| Compound | Space group | Theory | Remark | Heat of formation [eV per atom] |
|---|---|---|---|---|
| Fe<sub>6</sub>Al<sub>5</sub>Ge | Cmmm | SOGGA | doubtful: it includes the strain energy of another functional's geometry | -0.36 |